First-principles data

* glassy InGaZnO₄, O atom (neighbours Ga at 1.82 Å (which has 4 O), Zn at 1.98 Å (4 O), In at 2.10 Å (5 O)), quenched structure 6, no defects, broadening of 1 eV, energy axis shifted so the ZnO peak matches experiment: LAK with a full core hole on r2SCAN geometries (remark: not checked against measurements; a learned potential made the glass) cross section at the 1st of 3 maxima in the O K-edge NEXAFS spectrum 1.11 Mb, maximum cross-section σ_max of O K-edge absorption peak 2 of 3 0.83 Mb, σ_peak (O K-edge XAS, peak 3 of 3) 0.56 Mb